DFT results

crystal & space group & method & result \\
\hline
NbP4S10Cl5 & P-1 & r2SCAN+rVV10 & nearest neighbours (P–S) 1.91 Å; nearest neighbours (Nb–Cl) 2.26 Å \\
SrErIO6 & No. 163 & DFT (r2SCAN) & electron mass (in the ab plane) 0.63 m_e; electron mass (along c) 0.92 m_e \\
strontium rhodium boride SrRh6B4 & No. 191 & DFT (r2SCAN) & calculated band gap 0.00 eV \\
sodium manganese chromium selenide Na2MnCr2Se6 & No. 12 & DFT (r2SCAN) & mean spins with what they induce (Mn) 3 μB; mean spins with what they induce (Cr) 3 μB \\
intermetallic BaCa4Mg & No. 51 & DFT (r2SCAN) & nearest neighbours (Ca–Mg) 3.44 Å; nearest neighbours (Ba–Mg) 3.92 Å \\
C17H17FO2 & No. 2 & r2SCAN+rVV10 & electrons per atom (filled shells, C 2p) 2.8; band centre from the valence band top (filled shells, C 2p) -4.67 eV; electrons per atom (filled shells, H 1s) 0.7; band centre from the valence band top (filled shells, H 1s) -5.02 eV; electrons per atom (filled shells, O 2p) 4.6; band centre from the valence band top (filled shells, O 2p) -3.59 eV \\
intermetallic HfCoRhSn & No. 216 & DFT (r2SCAN) & absorption of a small sphere in water (400 to 700 nm) 9.2 μm²/μm³; absorption of a small sphere in water (700 to 1350 nm) 2.2 μm²/μm³ \\
Ba3Ge6O9N4 & No. 143 & DFT (r2SCAN) & electrons per atom (filled shells, Ba 5p) 5.9; band centre from the valence band top (filled shells, Ba 5p) -10.38 eV; electrons per atom (filled shells, Ge 4s) 0.6; band centre from the valence band top (filled shells, Ge 4s) -7.77 eV; electrons per atom (filled shells, Ge 4p) 1.1; band centre from the valence band top (filled shells, Ge 4p) -3.97 eV \\
Sr4MgFe3O12 & Im-3m & r2SCAN+U & volume 11.5 Å³/atom \\
tantalum chromium silicide TaCrSi & No. 189 & DFT (r2SCAN) & permittivity at 633 nm (ε1) 7.9; permittivity at 633 nm (ε2) 30 \\
C22H16O2 & No. 7 & r2SCAN+rVV10 & mean Bader charge (C) 0.06 e; mean Bader charge (H) 0.07 e; mean Bader charge (O) -1.20 e \\
intermetallic Pt5Au & No. 123 & DFT (r2SCAN) & electrons per atom (filled shells, Pt 5d) 9.0; band centre from the Fermi level (filled shells, Pt 5d) -3.26 eV; electrons per atom (filled shells, Au 5d) 9.7; band centre from the Fermi level (filled shells, Au 5d) -4.26 eV \\
intermetallic TiRhIrIn & No. 216 & DFT (r2SCAN) & interband ε2 (3 eV) 29; interband ε2 (5 eV) 9.0 \\
thallium plutonium selenide Tl5PuSe4 & No. 12 & r2SCAN+rVV10 & nearest neighbours (Pu–Se) 2.91 Å; nearest neighbours (Tl–Se) 2.93 Å \\
Hg3VTe2F6 & C2/m & r2SCAN+U & volume 20.5 Å³/atom \\
ordered Y3AsTe1.5Se0.5 & No. 12 & r2SCAN+rVV10 & permittivity at 633 nm (ε1) 1.9; permittivity at 633 nm (ε2) 4.0 \\
intermetallic Y3Co4Al12 & No. 194 & DFT (r2SCAN) & states at the Fermi level 0.28 per eV per atom \\
ordered CaIn0.5Ga0.5 & No. 123 & DFT (r2SCAN) & formation energy -0.51 eV/atom \\
barium platinum boride BaPt4B4 & No. 87 & DFT (r2SCAN) & mean Bader charge (Ba) 1.33 e; mean Bader charge (Pt) -0.75 e; mean Bader charge (B) 0.42 e \\
Cs2SnIBrCl2 & I4mm & hybrid DFT (HSE06) & calculated least direct gap 2.03 eV; calculated band gap with spin-orbit coupling 1.85 eV; calculated least direct gap with spin-orbit coupling 1.85 eV \\
hafnium zirconium nitride Hf3Zr2N4 & No. 12 & DFT (r2SCAN) & calculated band gap 0.00 eV \\
LaPd2Al4Si & P4/nmm & DFT (r2SCAN) & elastic constant (C11) 165 GPa; elastic constant (C12) 82.7 GPa; elastic constant (C13) 76.3 GPa; elastic constant (C33) 188 GPa; elastic constant (C44) 60.5 GPa; elastic constant (C66) 59.7 GPa \\
CmVS3 & No. 62 & r2SCAN shifted to the HSE06 gap & refractive index at 589 nm (along a) 2.75; refractive index at 589 nm (along b) 3.47; refractive index at 589 nm (along c) 3.65 \\
BaZr3O4F6 & No. 225 & DFT (r2SCAN) & shear modulus 71.2 GPa; Young's modulus 187 GPa; Poisson ratio 0.31; density 5.83 g/cm³; hydrostatic bulk modulus 167 GPa; universal anisotropy index 0.07 \\
cesium strontium cadmium bromide CsSrCdBr5 & No. 15 & r2SCAN+rVV10 & formation energy -1.77 eV/atom \\
strontium platinum copper nitride Sr2PtCuN & No. 123 & DFT (r2SCAN) & formation energy -0.61 eV/atom \\
Rb2V3MoF12 & R-3m & r2SCAN+U & site moments (V) 2.02 μB; site moments (Mo) 1.75 μB \\
intermetallic Rh3Bi14 & No. 70 & r2SCAN+rVV10 & volume 28.1 Å³/atom \\
strontium nickel gold phosphide SrNiAuP & No. 129 & DFT (r2SCAN) & volume 20.0 Å³/atom \\
lithium calcium platinum oxide LiCa3PtO6 & No. 167 & DFT (r2SCAN) & site moments (Pt) 0.32 μB; site moments (O) 0.09 μB \\
scandium nickel arsenide Sc2Ni5As3 & No. 36 & DFT (r2SCAN) & volume 13.8 Å³/atom \\
intermetallic Hf2V3Mn & No. 166 & DFT (r2SCAN) & quadrupole coupling size (V) 1.11 MHz; highest NQR line (V) 0.235 MHz; field gradient Vzz (Mn) -1.15 ×10²¹ V/m²; field gradient's asymmetry (Mn) 0.00; quadrupole coupling size (Mn) 9.16 MHz; highest NQR line (Mn) 2.75 MHz \\